DFT results

tetragonal niobium selenide (NbSe₄) (P4/mcc) by HSE → mean density of states in a window of roughly ±0.2 eV centred on EF 0.209 states/eV per atom
Cd2Hg3ZnSe6 (P3m1), neutral Li interstitial, 36-atom cell by r²SCAN → maximum displacement of a host atom from its unrelaxed position 0.465 Å
MgNiSi3 (C2/m), Fe substituting for Ni, 1 in 10 by r²SCAN → mean density of states in a window of roughly ±0.4 eV centred on EF 0.255 states/eV per atom
hexagonal niobium tungsten carbide (Nb₂W₅C₇) (P-6m2) by HSE → heat of formation -0.21 eV atom⁻¹